Calculated properties

| Formula | Space group | Case | Functional | Result |
|---|---|---|---|---|
| chalcopyrite zinc tin phosphide | #122 | (001) biaxial strain, ε = -1% | PBEsol+D3(BJ) | energy relative to the unstrained cell 1.582 meV/atom; mean in-plane stress, positive in tension -1.158 GPa |
| Ba2MnO3 | P-3m1 | - | r2SCAN meta-GGA | net magnetic moment 0.83 μB/atom |